At the DFT (r2SCAN) level, rock-salt zirconium nitride (+2.25% shear strain between [001] and [110]) shows a density of states within about 0.2 eV of the Fermi level of 0.322 states/eV per atom, a mean Fermi velocity of 10.38 10⁵ m/s, an energy relative to the unstrained cell of 2.110 meV/atom and a shear stress of 2.601 GPa. At the revTPSS level, cubic MgPtNiIn in F-43m, cubic shows a density of states within about 0.2 eV of the Fermi level of 0.519 states/eV per atom and a mean Fermi velocity of 6.621 10⁵ m/s. According to hybrid DFT (HSE06), tetragonal CaRh2Sn7 in I4/mmm, tetragonal has a density of states within about 0.2 eV of the Fermi level of 0.341 states/eV per atom. According to LDA (VWN), hexagonal tin ditelluride in P6_3mc, hexagonal (-2% biaxial strain in the (0001) plane) has a density of states within about 0.2 eV of the Fermi level of 0.513 states/eV per atom.